Ni4GaGe3 [R3]
functional: SevenNet-l3i5 (machine-learned potential)
formation energy: -0.26 eV atom⁻¹

MgPbP2 [#122], ε = +2.4% along [001], all other strain components zero
functional: HSE06
onset energy of strong light absorption (abs. coeff. 10/μm): 1.939 eV
spectral reflectance at 589 nm: 38.47 %
n(589 nm): 4.031
optical extinction coefficient at a wavelength of 589 nm: 0.946
n(193 nm): 1.705
optical extinction coefficient at a wavelength of 193 nm: 2.323

Fe2ZrSi2 [#139]
functional: r2SCAN
near-Fermi-level density of states (DOS, window half-width ≈ 0.2 eV): 0.701 states/eV per atom

corundum-type In2O3 [R-3c], +6.75% shear strain between [1-100] and [11-20]
functional: r2SCAN
remark: doubtful
directionally averaged hole effective mass (harmonic mean): 1.402 mₑ

Fe2CoNi5 [#47]
functional: LDA
magnetic moment: 1.26 μB/atom

Sn5S6Te4 [#156]
functional: rev-vdW-DF2
formation energy: -0.27 eV atom⁻¹

Mn3AuN [#115], +3% biaxial strain parallel to (110)
functional: r2SCAN
spectral reflectance at 589 nm: 47.95 %
n(589 nm): 2.453
n(193 nm): 1.635
optical extinction coefficient at a wavelength of 193 nm: 1.889

ZrN [#194]
functional: LDA
remark: doubtful: it includes the strain energy of another functional's geometry
formation energy: -2.26 eV atom⁻¹
experiment: ZrN (rock-salt, Fm-3m): formation enthalpy = -1.91 eV/atom (298 K)